Computed values

Calculations on an m-Hf0.5Zr0.5O2 (011) slab in vacuum (P21/c, 8 cation layers) (alternating Hf and Zr planes, 1 O replaced by NH per 38 Å² cell on each surface) with PBEsol on r2SCAN+rVV10 geometries (remark: not checked against measurements) yield a surface formation energy (mean of both faces, relative to the crystal and free NH3 and H2O at 0 K) of 1.97 J/m², a total energy referenced to the monoclinic (P21/c) bulk crystal and isolated NH3 and H2O at T = 0 K of 577.8 meV per cation and an E(products) − E(reactants) per O replaced by NH when the bare slab reacts with NH3 and liberates H2O of 0.965 eV.